Crystal & System & Method & Remark & Result \\
\hline
the gas-phase dissociation SiFCl2I → SiCl2I + F & - & CCSD(T)//ωB97X-D3(BJ) & not checked against measurements & bond dissociation energy D_0 6.50 eV \\
pristine p(2×2)-reconstructed Si(100) with buckled dimers & surface Si atom (bonded to 3 Si, and to C of the adsorbate; 0.4 Å below the adsorbate-free surface's top heavy atom) beside intact adsorbed hexafluoroacetylacetone (enol), at a coverage of 0.85/nm² & HSE06 ΔSCF on r²SCAN+rVV10 geometries & its lab check passed, but had no case like this & silicon 2p3/2 ionisation energy referred to the adsorbate-free surface's vacuum level after calibration against a single measured line 104.67 eV; Si 2p3/2 binding energy shift relative to the substrate peak 0.37 eV \\
bare W(110) slab & tetrakis(ethylmethylamido)hafnium adsorbed on a full inhibitor layer of pyridine (bound by pyridine → C5H4N* + ½ H2; 4.7 per nm²), less one molecule per cell,, surface cell area 1.48 nm², p = 10 Pa & transition-state theory on r²SCAN+rVV10 & not checked against measurements; with estimated vibrations & log10 θ_mol,eq (fractional, non-reactive) at 250 °C -6.5 \\
Zn(C2H5)(hexafluoroacetylacetonato) on the (0001) surface of ruthenium & hfac: hexafluoroacetylacetonate & r²SCAN+rVV10//rev-vdW-DF2 & the same calculation in rev-vdW-DF2 missed its lab check & adsorption energy (negative values indicate binding) -3.69 eV; energy of formation from Zn(s), CH4(g), H2O(g), HF(g) and H2(g) 8.59 eV \\
amorphous In-Ga oxide (In:Ga = 1:5) & O atom (bonded to 3 Ga; 2.65 Å from the defect) at an O vacancy (charge 0; the missing O was bonded to 3 Ga; nearest metals Ga at 1.5 Å, Ga at 1.8 Å, Ga at 2.1 Å, Ga at 3.2 Å and Ga at 3.5 Å) & LAK on r²SCAN geometries & such values missed their lab check; a learned potential made the glass & nuclear quadrupole coupling constant C_Q of ¹⁷O 6.37 MHz \\
non-crystalline La2Si2O7 & reaction La-O + HF → La-F + H-O of one molecule with one La-O bond, at one representative 2.45 Å La–O bond, attacked La coordinated by 7 O, leaving O by 1 Si and 2 La at 97° and 145° to that bond & r²SCAN+rVV10 & this method missed its lab check on reaction energies; a learned potential made the glass; other bonds change too; the search is unsure in glasses with a metal; the molecule falls apart with no barrier & reaction free energy (25 °C, 1 bar of each gas) -0.31 eV; reaction free energy (400 °C, 1 bar of each gas) 0.27 eV; reaction free energy (900 °C, 1 bar of each gas) 1.03 eV \\
reaction Ir(cod)(Cp)* → Ir(Cp)* + cod* on Ir(211) & cod: 1,5-cyclooctadiene & r²SCAN+rVV10//rev-vdW-DF2 & this method puts whole depositions too far uphill & ΔE_rxn (species adsorbed separately) -3.88 eV \\
the Σ41 (910)[001] symmetric tilt grain boundary in fcc Rh & - & r²SCAN & - & largest interstitial void radius, measured to the nearest nucleus 2.32 angstrom \\